Computed values

| Compound | Space group | Case | Theory | Remark | Result |
|---|---|---|---|---|---|
| bimolecular oxidative-addition reaction between RhCl₃(g) and H₂O(g) producing RhH(OH)Cl₃(g) | - | - | CCSD(T)//ωB97X-D3(BJ) | the same calculation in ωB97M-V missed its lab check on activation energies; a ground state's spin is unsure; its basis overbinds saddles with such heavy atoms, so the barrier is probably too low | enthalpy of activation at 298 K (triplet pathway, from separated reactants) 122.7 kJ/mol |
| short-circuited Mo(110)/Hf₀.₅Zr₀.₅O₂(001)/Mo(110) capacitor with a polar Pca2_1 film | - | 8 cation planes thick, ordered alloy, bcc Mo strained to the oxide's in-plane lattice, abrupt single-domain model, P relative to fluorite (cubic), top Mo electrode with its interface plane replaced by W, P toward the top interface | r2SCAN+rVV10 | not checked against measurements | ΔSBH_n (top interface, relative to unmodified) 0.51 eV |
| free-standing graphene with a four-atom hole (one C and its three neighbours) | - | sheet cell of 68 atoms, periodically repeated | rev-vdW-DF2 on r2SCAN+rVV10 geometries | the spin state depends on the k-mesh | net spin moment 0.01 μ_B |
| MoSi2 | P6222 | C40 structure, in tension along [2-1-10], other stresses relaxed | r²SCAN | treated as a metal, though r2SCAN gives it a small gap | transverse strain ε⊥ orthogonal to [0001] and the load under an applied tensile strain of 15% -0.3 %; transverse strain ε⊥ orthogonal to [0001] and the load under an applied tensile strain of 17.5% -0.3 %; transverse strain ε⊥ orthogonal to [0001] and the load under an applied tensile strain of 20% -0.2 %; transverse strain ε⊥ orthogonal to [0001] and the load under an applied tensile strain of 22.5% 0.0 % |
| cubic RuSi | Pm3̄m | molybdenum atom occupying a ruthenium lattice site | RPBE on r2SCAN geometries | not checked against measurements; may not be converged with the cell's size | dissolution energy of Mo with elemental bulk Mo and Ru as reference states 0.69 eV |
| Co_6 adsorbed on Cl-covered α-cristobalite SiO₂(101) (4.9 Cl/nm²) | - | most stable structure located, not reacted with the substrate | r2SCAN+rVV10 | this method missed its lab check; an atom lies within the surface; includes the cost of raising sunken adatoms to the surface; rests on an intact structure that is metastable against reacting with the surface | Eb/n relative to isolated adatoms (positive = attractive) 1.79 eV; energy to remove one atom from the cluster as an isolated adatom 3.03 eV |
| m-HfO₂ | - | complex of an interstitial lithium atom and a scandium atom occupying a hafnium lattice site, charge 0, atom: Li with 5 O at 1.85 to 2.09 Å, 1 Sc at 2.36 Å and 1 Hf at 2.63 Å, part of the defect | r²SCAN | - | ground-state partial charge on lithium from Bader analysis 0.83 e |
| β-Si₃N₄(0001) covered with OH (6.0 nm⁻²) and NH (6.0 nm⁻²) | - | band of the symmetric C-H stretch of CH3 bonded to N (6 modes per cell) at the reacting site after the step O-H* + Hf(NMe2)4 → O-Hf(NMe2)3* + HNMe2, A_cell = 1.5 nm² | r2SCAN+rVV10 | such values missed their lab check in r2SCAN+rVV10; the product may have lower forms | harmonic band position averaged over modes with intensities as weights 2950 1/cm; Morse-corrected vibrational frequency 2820 1/cm; harmonic frequency ω of the deuterated analog (D for H) 2118 1/cm |
| reaction 5/3 AlH3(N(CH3)3)(g) + WBr5(g) → W(s) + 5/3 AlBr3(g) + 5/3 N(CH3)3(g) + 5/2 H2(g) | - | - | r2SCAN+rVV10//rev-vdW-DF2 | this method missed its lab check, putting depositions too far uphill | electronic contribution to the reaction energy -4.16 eV; ΔG_rxn (200 °C, each gas at 1 bar) -6.17 eV; ΔG_rxn (300 °C, each gas at 1 bar) -6.56 eV; ΔG_rxn (400 °C, each gas at 1 bar) -6.95 eV |
| amorphous Ga-Zn oxide (Ga:Zn = 1:5) | - | O atom (bonded to 5 Zn; to 4 Zn without the defect; 3.56 Å from the defect) at an O vacancy (charge +2; the missing O was bonded to 4 Zn; nearest metals Zn at 2.3 Å, Zn at 2.4 Å, Zn at 2.6 Å, Zn at 3.3 Å and Zn at 3.4 Å) | HSE06 on r2SCAN geometries | such values missed their lab check; a learned potential made the glass | ¹⁷O QCC (C_Q) 2.63 MHz |
| otherwise clean AlAs(110) | - | reaction Cl* → Cl(g) (desorption of a radical) at a surface Al atom, a neighbouring As bears nothing, 1.36 nm² cell | HSE06-D3(BJ)//r2SCAN+rVV10 | not checked against measurements | desorption energy (E_des) 3.12 eV |
| Au adatom on Os(0001) | - | - | GGA-PBEsol | the same calculation in r2SCAN+rVV10 missed its lab check on metal adatoms | atomic adsorption energy with respect to the isolated atom (negative means binding) -3.721 eV |